Computed values

Within DD-RSH-CAM, Zn at an interstitial site (Zn_i) in low quartz (SiO2) (remark: further charges may be stable) is found to have a transition level above valence band (+2/+1) of 6.81 eV, a transition level below conduction band (+2/+1) of 4.14 eV, a transition level above valence band (+1/0) of 7.18 eV and a transition level below conduction band (+1/0) of 3.76 eV.